DFT results

When a Zn atom (bonded to 4 O; 3.05 Å from the defect) at interstitial H (charge +1; as a hydroxyl; nearest metals Zn at 2.3 Å, In at 2.7 Å, In at 2.7 Å, In at 2.8 Å and Zn at 3.0 Å) in melt-quenched amorphous InGaZnO4 (quench rate 3 K/ps) is calculated with r²SCAN (remark: not checked against measurements; a learned potential made the glass; without the cell's charged background, about 0.2 eV higher per unit of positive charge; with the core hole its sign may differ), the initial-state Zn 1s binding-energy shift (relative to its element's mean in the defect-free film) is 0.29 eV and the initial-state Zn 1s binding-energy shift (relative to the same atom without the defect) is 0.10 eV.
When one impact of a neutral 15 eV Ar atom on amorphous SiO2 with 1.4 free OH groups per nm² (incident along the normal, aimed at a point 0.1 Å from the middle of the widest gap between the top atoms, on a line that passes 0.78 Å from O 3.4 Å below the top and 1.48 Å from Si 3.7 Å below the top, slab at 0 K, depths below the host's highest atom, negative above it) is calculated with r2SCAN molecular dynamics (remark: one trajectory, not a mean; a learned potential made the glass), the distance from the projectile to its nearest atom (at 68.8 fs) is 2.28 Å, the distance from the projectile to its nearest atom (at 125.8 fs) is 2.85 Å, the distance from the projectile to its nearest atom (at 166.3 fs) is 2.28 Å, the distance from the projectile to its nearest atom (at 208.3 fs) is 2.56 Å and the distance from the projectile to its nearest atom (at 250.3 fs) is 3.36 Å.